Simulation summary

## formation of MoH(O)(SiH3O)Br2 from MoO2Br2 and SiH4 via gas-phase addition
transition-state theory with Eckart tunneling on ωB97M-V//ωB97X-D3(BJ) results
remark: not checked against measurements; may be far slower at low pressure
log10 rate constant (cm3 molecule-1 s-1, 100 °C, high-P limit): -26.0
log10 rate constant (cm3 molecule-1 s-1, 200 °C, high-P limit): -23.3
log10 rate constant (cm3 molecule-1 s-1, 300 °C, high-P limit): -21.5
log10 rate constant (cm3 molecule-1 s-1, 400 °C, high-P limit): -20.2

## the gas-phase silylation Pt(CH3)3Cp + Si2H6 → Pt(SiH3)(CH3)2Cp + SiH3CH3
transition-state theory with Eckart tunneling on PBE0-D3(BJ)//ωB97X-D3(BJ) results
remark: not checked against measurements; part of the path wasn't followed, so the barrier may be higher
log10 rate constant (cm3 molecule-1 s-1, 100 °C, high-P limit): -34.8
log10 rate constant (cm3 molecule-1 s-1, 200 °C, high-P limit): -30.8
log10 rate constant (cm3 molecule-1 s-1, 300 °C, high-P limit): -28.2
log10 rate constant (cm3 molecule-1 s-1, 400 °C, high-P limit): -26.3

## gas-phase reaction HfCl4 + SiH3NHSiH3 → Hf(N(SiH3)2)Cl3 + HCl, second reactant: a molecular model of an imide bridge; surface modeled: silicon nitride
transition-state theory with Eckart tunneling on ωB97M-V//ωB97X-D3(BJ) results
remark: not checked against measurements; another of the model's groups binds in the highest saddle, which may lie too low
log10 rate constant (cm3 molecule-1 s-1, 100 °C, high-P limit): -24.1
log10 rate constant (cm3 molecule-1 s-1, 200 °C, high-P limit): -22.2
log10 rate constant (cm3 molecule-1 s-1, 300 °C, high-P limit): -20.9
log10 rate constant (cm3 molecule-1 s-1, 400 °C, high-P limit): -19.9

## the gas-phase abstraction TiCl4 + CH3 → TiCl3 + CH3Cl
transition-state theory with Eckart tunneling on CCSD(T)//ωB97X-D3(BJ) results
remark: not checked against measurements; its basis overbinds saddles with such heavy atoms, so the barrier is probably too low
log10 rate constant (cm3 molecule-1 s-1, 100 °C, high-P limit): -17.9
log10 rate constant (cm3 molecule-1 s-1, 200 °C, high-P limit): -16.6
log10 rate constant (cm3 molecule-1 s-1, 300 °C, high-P limit): -15.6
log10 rate constant (cm3 molecule-1 s-1, 400 °C, high-P limit): -15.0

## gas-phase protolysis Ru(C2H5)Cp(CO)2 + HCl → Ru(C2H5)Cl(CO)2 + CpH
transition-state theory with Eckart tunneling on ωB97M-V//ωB97X-D3(BJ) (ωB97X-V for some structures) results
remark: this method missed its lab check on rates; part of the path wasn't followed, so the barrier may be higher; a lower saddle may exist
log10 rate constant (cm3 molecule-1 s-1, 100 °C, high-P limit): -32.2
log10 rate constant (cm3 molecule-1 s-1, 200 °C, high-P limit): -28.2
log10 rate constant (cm3 molecule-1 s-1, 300 °C, high-P limit): -25.5
log10 rate constant (cm3 molecule-1 s-1, 400 °C, high-P limit): -23.6

## gas-phase reaction Si(CH3)3(NHSi(CH3)3) + Si(OH)2(OSiH3)2 → Si(CH3)3(OSi(OH)(OSiH3)2) + Si(CH3)3(NH2), second reactant: a molecular model of a geminal silanol; surface modeled: silica
transition-state theory with Eckart tunneling on PW6B95-D3(BJ)//ωB97X-D3(BJ) results
remark: not checked against measurements
log10 rate constant (cm3 molecule-1 s-1, 100 °C, high-P limit): -26.0
log10 rate constant (cm3 molecule-1 s-1, 200 °C, high-P limit): -24.4
log10 rate constant (cm3 molecule-1 s-1, 300 °C, high-P limit): -23.3
log10 rate constant (cm3 molecule-1 s-1, 400 °C, high-P limit): -22.6

## the gas-phase reaction HN(CH3)2 + SiH(NH2)3 → H2 + Si(NH2)3(N(CH3)2), second reactant: a molecular model of a hydride on nitride; surface modeled: silicon nitride
transition-state theory with Eckart tunneling on ωB97M-V//ωB97X-D3(BJ) results
remark: not checked against measurements
log10 rate constant (cm3 molecule-1 s-1, 100 °C, high-P limit): -30.3
log10 rate constant (cm3 molecule-1 s-1, 200 °C, high-P limit): -27.3
log10 rate constant (cm3 molecule-1 s-1, 300 °C, high-P limit): -25.2
log10 rate constant (cm3 molecule-1 s-1, 400 °C, high-P limit): -23.8

## the gas-phase silylation HfF4 + Si2H6 → Hf(SiH3)F3 + SiH3F
transition-state theory with Eckart tunneling on PBE0-D3(BJ)//ωB97X-D3(BJ) results
remark: not checked against measurements
log10 rate constant (cm3 molecule-1 s-1, 100 °C, high-P limit): -32.9
log10 rate constant (cm3 molecule-1 s-1, 200 °C, high-P limit): -28.9
log10 rate constant (cm3 molecule-1 s-1, 300 °C, high-P limit): -26.2
log10 rate constant (cm3 molecule-1 s-1, 400 °C, high-P limit): -24.3

## gas-phase reaction Hf(MeCp)2(CH3)2 + Si(NH2)4 → Hf(NHSi(NH2)3)(MeCp)2(CH3) + CH4, second reactant: a molecular model of an amino group; surface modeled: silicon nitride
transition-state theory with Eckart tunneling on PBE0-D3(BJ)//ωB97X-D3(BJ) results
remark: not checked against measurements
log10 rate constant (cm3 molecule-1 s-1, 100 °C, high-P limit): -24.0
log10 rate constant (cm3 molecule-1 s-1, 200 °C, high-P limit): -22.6
log10 rate constant (cm3 molecule-1 s-1, 300 °C, high-P limit): -21.6
log10 rate constant (cm3 molecule-1 s-1, 400 °C, high-P limit): -20.9

## gas-phase oxidative addition of HI to PtCl2(CO)2 to form PtHCl2I(CO)2
transition-state theory with Eckart tunneling on CCSD(T)//ωB97X-D3(BJ) results
remark: the same calculation in ωB97M-V missed its lab check on rates; may be far slower at low pressure; its basis overbinds saddles with such heavy atoms, so the barrier is probably too low
log10 rate constant (cm3 molecule-1 s-1, 100 °C, high-P limit): -28.4
log10 rate constant (cm3 molecule-1 s-1, 200 °C, high-P limit): -25.2
log10 rate constant (cm3 molecule-1 s-1, 300 °C, high-P limit): -23.0
log10 rate constant (cm3 molecule-1 s-1, 400 °C, high-P limit): -21.5

## the gas-phase silylation Ir(MeCp)(chd) + SiH4 → Ir(SiH3)(chd) + MeCpH, MeCpH: 1-methylcyclopentadiene, chd: 1,3-cyclohexadiene
transition-state theory with Eckart tunneling on ωB97M-V//ωB97X-D3(BJ) results
remark: not checked against measurements; in ωB97M-V at 300 °C it's limited by the products' separation, so only an upper bound; part of the path wasn't followed, so the barrier may be higher
log10 rate constant (cm3 molecule-1 s-1, 100 °C, high-P limit): -36.4
log10 rate constant (cm3 molecule-1 s-1, 200 °C, high-P limit): -30.0
log10 rate constant (cm3 molecule-1 s-1, 300 °C, high-P limit): -25.9
log10 rate constant (cm3 molecule-1 s-1, 400 °C, high-P limit): -23.0

## gas-phase reaction MoO2Br2 + Si(CH3)(OSiH3)3 → MoO(OSi(OSiH3)3)(CH3)Br2, second reactant: a molecular model of a methyl; surface modeled: a low-k organosilicate
transition-state theory with Eckart tunneling on PBE0-D3(BJ)//ωB97X-D3(BJ) (ωB97X-V for some structures) results
remark: not checked against measurements; another of the model's groups binds in the highest saddle, which may lie too low
log10 rate constant (cm3 molecule-1 s-1, 100 °C, high-P limit): -35.3
log10 rate constant (cm3 molecule-1 s-1, 200 °C, high-P limit): -31.5
log10 rate constant (cm3 molecule-1 s-1, 300 °C, high-P limit): -28.9
log10 rate constant (cm3 molecule-1 s-1, 400 °C, high-P limit): -27.1

## gas-phase protolysis RuCp2 + HCl → RuCpCl + CpH
transition-state theory with Eckart tunneling on PBE0-D3(BJ)//ωB97X-D3(BJ) results
remark: the same calculation in ωB97M-V missed its lab check on rates
log10 rate constant (cm3 molecule-1 s-1, 100 °C, high-P limit): -33.0
log10 rate constant (cm3 molecule-1 s-1, 200 °C, high-P limit): -28.6
log10 rate constant (cm3 molecule-1 s-1, 300 °C, high-P limit): -25.7
log10 rate constant (cm3 molecule-1 s-1, 400 °C, high-P limit): -23.7

## the gas-phase silylation SiF4 + Si2H6 → SiH3SiF3 + SiH3F
transition-state theory with Eckart tunneling on ωB97M-V//ωB97X-D3(BJ) results
remark: not checked against measurements
log10 rate constant (cm3 molecule-1 s-1, 100 °C, high-P limit): -46.5
log10 rate constant (cm3 molecule-1 s-1, 200 °C, high-P limit): -39.6
log10 rate constant (cm3 molecule-1 s-1, 300 °C, high-P limit): -35.0
log10 rate constant (cm3 molecule-1 s-1, 400 °C, high-P limit): -31.8

## gas-phase oxidative addition of NH3 to RhCl(CO)2 to form RhH(NH2)Cl(CO)2
transition-state theory with Eckart tunneling on ωB97M-V//ωB97X-D3(BJ) results
remark: this method missed its lab check on rates; may be far slower at low pressure; the pair may be trapped as a complex
log10 rate constant (cm3 molecule-1 s-1, 100 °C, high-P limit): -22.2
log10 rate constant (cm3 molecule-1 s-1, 200 °C, high-P limit): -20.4
log10 rate constant (cm3 molecule-1 s-1, 300 °C, high-P limit): -19.2
log10 rate constant (cm3 molecule-1 s-1, 400 °C, high-P limit): -18.3

## the gas-phase reaction Hf(CH3O)(MeCp)2(CH3) + SiH3OH → Hf(OSiH3)(CH3O)(MeCp)(CH3) + MeCpH, second reactant: a molecular model of a lone silanol, in its smallest model; surface modeled: silica; MeCpH: 1-methylcyclopentadiene
transition-state theory with Eckart tunneling on PW6B95-D3(BJ)//ωB97X-D3(BJ) results
remark: not checked against measurements
log10 rate constant (cm3 molecule-1 s-1, 100 °C, high-P limit): -23.7
log10 rate constant (cm3 molecule-1 s-1, 200 °C, high-P limit): -22.0
log10 rate constant (cm3 molecule-1 s-1, 300 °C, high-P limit): -20.9
log10 rate constant (cm3 molecule-1 s-1, 400 °C, high-P limit): -20.1

## gas-phase reaction HCl + cyclo[CH2SiH2CH2SiH2] → CH3SiH2CH2SiH2Cl, second reactant: a molecular model of a carbosilane ring of two Si; surface modeled: a low-k organosilicate
transition-state theory with Eckart tunneling on r²SCAN-D4//ωB97X-D3(BJ) results
remark: not checked against measurements
log10 rate constant (cm3 molecule-1 s-1, 100 °C, high-P limit): -26.3
log10 rate constant (cm3 molecule-1 s-1, 200 °C, high-P limit): -23.4
log10 rate constant (cm3 molecule-1 s-1, 300 °C, high-P limit): -21.5
log10 rate constant (cm3 molecule-1 s-1, 400 °C, high-P limit): -20.1

## the gas-phase protolysis SiHCl3 + CH3CH(CH3)OH → SiCl3OCH(CH3)2 + H2
transition-state theory with Eckart tunneling on PW6B95-D3(BJ)//ωB97X-D3(BJ) results
remark: the same calculation in ωB97M-V missed its lab check on rates
log10 rate constant (cm3 molecule-1 s-1, 100 °C, high-P limit): -30.0
log10 rate constant (cm3 molecule-1 s-1, 200 °C, high-P limit): -27.0
log10 rate constant (cm3 molecule-1 s-1, 300 °C, high-P limit): -25.1
log10 rate constant (cm3 molecule-1 s-1, 400 °C, high-P limit): -23.6

## protonolysis reaction Ga(CH3)3(g) + HCl(g) → Ga(CH3)2Cl(g) + CH4(g)
transition-state theory with Eckart tunneling on ωB97M-V//ωB97X-D3(BJ) results
remark: this method missed its lab check on rates
log10 rate constant (cm3 molecule-1 s-1, 100 °C, high-P limit): -15.9
log10 rate constant (cm3 molecule-1 s-1, 200 °C, high-P limit): -15.3
log10 rate constant (cm3 molecule-1 s-1, 300 °C, high-P limit): -14.8
log10 rate constant (cm3 molecule-1 s-1, 400 °C, high-P limit): -14.5

## bimolecular gas-phase exchange WF6 + AlCl3 → WClF5 + AlCl2F
transition-state theory with Eckart tunneling on PBE0-D3(BJ)//ωB97X-D3(BJ) results
remark: not checked against measurements; a lower saddle may exist
log10 rate constant (cm3 molecule-1 s-1, 100 °C, high-P limit): -21.0
log10 rate constant (cm3 molecule-1 s-1, 200 °C, high-P limit): -19.8
log10 rate constant (cm3 molecule-1 s-1, 300 °C, high-P limit): -18.9
log10 rate constant (cm3 molecule-1 s-1, 400 °C, high-P limit): -18.3

## gas-phase protolysis Rh(C2H4)2Cp + HCOOH → Rh(C2H4)2(HCOO) + CpH
transition-state theory with Eckart tunneling on PW6B95-D3(BJ)//ωB97X-D3(BJ) results
remark: the same calculation in ωB97M-V missed its lab check on rates; part of the path wasn't followed, so the barrier may be higher
log10 rate constant (cm3 molecule-1 s-1, 100 °C, high-P limit): -30.5
log10 rate constant (cm3 molecule-1 s-1, 200 °C, high-P limit): -27.4
log10 rate constant (cm3 molecule-1 s-1, 300 °C, high-P limit): -25.3
log10 rate constant (cm3 molecule-1 s-1, 400 °C, high-P limit): -23.8

## the gas-phase oxidative addition Ru(CO)4 + NH3 → RuH(NH2)(CO)4
transition-state theory with Eckart tunneling on CCSD(T)//ωB97X-D3(BJ) results
remark: the same calculation in ωB97M-V missed its lab check on rates; may be far slower at low pressure; its basis overbinds saddles with such heavy atoms, so the barrier is probably too low
log10 rate constant (cm3 molecule-1 s-1, 100 °C, high-P limit): -24.1
log10 rate constant (cm3 molecule-1 s-1, 200 °C, high-P limit): -21.9
log10 rate constant (cm3 molecule-1 s-1, 300 °C, high-P limit): -20.4
log10 rate constant (cm3 molecule-1 s-1, 400 °C, high-P limit): -19.3

## the gas-phase addition Ta((CH3)3CN)(N(CH3)2)3 + SiH4 → TaH(SiH3NC(CH3)3)(N(CH3)2)3
transition-state theory with Eckart tunneling on r²SCAN-D4//ωB97X-D3(BJ) results
remark: not checked against measurements; may be far slower at low pressure
log10 rate constant (cm3 molecule-1 s-1, 100 °C, high-P limit): -20.2
log10 rate constant (cm3 molecule-1 s-1, 200 °C, high-P limit): -18.9
log10 rate constant (cm3 molecule-1 s-1, 300 °C, high-P limit): -18.0
log10 rate constant (cm3 molecule-1 s-1, 400 °C, high-P limit): -17.4

## gas-phase ligand exchange MoCp(CO)2(NO) + AlCl3 → MoCl(CO)2(NO) + AlCpCl2
transition-state theory with Eckart tunneling on PBE0-D3(BJ)//ωB97X-D3(BJ) results
remark: not checked against measurements; in ωB97M-V at 300 °C it's limited by the products' separation, so only an upper bound
log10 rate constant (cm3 molecule-1 s-1, 100 °C, high-P limit): -28.2
log10 rate constant (cm3 molecule-1 s-1, 200 °C, high-P limit): -23.9
log10 rate constant (cm3 molecule-1 s-1, 300 °C, high-P limit): -21.1
log10 rate constant (cm3 molecule-1 s-1, 400 °C, high-P limit): -19.2